Calculations on Mg2CdS2Te (space group Cm, monoclinic) with DFT-r2SCAN yield a calculated band gap of 0.00 eV.
Calculations on a neutral sulfur vacancy in Ag2Ti2HfS6 (space group P-31m, trigonal) (supercell size: 33 atoms, reference: pure elements) with DFT (LDA) (remark: doubtful: it includes the strain energy of another functional's geometry) yield a formation energy of 3.11 eV.
With r2SCAN+D3(BJ), we obtain for a sheet of Hf2TaSe4Te2 (space group C2/m) (2 layers) a cleavage energy of 0.36 J/m².
Calculations on a carbon dopant on a gallium site in hexagonal YGaO3 (space group P63cm, hexagonal) (site fraction 1/6) with PBE0 yield a calculated widest gap near the Fermi level of 3.578 eV and a calculated gap between filled and empty levels of 0.000 eV.
Calculations on a silver dopant on a manganese site in Mn3Al10 (space group P63/mmc, hexagonal) (site fraction 1/6) with DFT-r2SCAN (remark: doubtful) yield a substitution energy of 1.48 eV.
Calculations on an iridium dopant on a palladium site in PdTe2 (space group P-3m1, trigonal) (site fraction 1/9) with DFT (LDA) yield a density of states within about 0.4 eV of the Fermi level of 0.449 states/eV per atom.
With DFT-r2SCAN, we obtain for VS (11-20) (space group P-6m2, hexagonal) (7.8 Å slab) (remark: doubtful) a calculated band gap of 0.00 eV.
With DFT-HSE06, we obtain for Ga3Al3NAs5 (space group Pm, monoclinic) a density of states within about 0.4 eV of the Fermi level of 0.009 states/eV per atom.
With DFT-r2SCAN, we obtain for a neutral nickel vacancy in ZrNi4Ga (space group F-43m, cubic) (simulation box of 24 atoms) a mean outward shift of the defect site's first shell of neighbours of -0.098 Å and a largest shift of a host atom of 0.170 Å.
With DFT-r2SCAN, we obtain for a tin dopant on an arsenic site in In2GaP2As (space group P-3m1, trigonal) (site fraction 1/4) (remark: doubtful) a substitution energy of 0.55 eV.
With rVV10, we obtain for MnPd2O6 (space group P-31m, trigonal) a bulk modulus of 76 GPa.
With DFT-r2SCAN, we obtain for MnFe2PtNi4 (space group Amm2, orthorhombic) a volume of 12.0 Å³ per atom.
Calculations on rutile VO2 (101) (space group P42/mnm, tetragonal) (11.9 Å slab) with DFT-PBEsol yield a work function of 4.91 eV. When VO2 (P21/c) is measured, the work function is 4.81 eV.
Calculations on BaPbCu2Te4 (space group Imma, orthorhombic) with DFT-r2SCAN (remark: doubtful: the cell and its end members may not have kept one structure) yield an energy of mixing from BaCuTe2 and PbCuTe2 in the P4/nmm structure of -7.307 meV/atom.
Calculations on Ag substituting for Pd (next to 1 Bi, 7 Pd and 3 Se) in Pd4BiSe (space group C2/m) (1 in 16) with DFT-r2SCAN yield a substitution energy of 0.42 eV.
Calculations on AgBSe2 (space group P-1, triclinic) with rVV10 yield a formation energy of 0.03 eV per atom.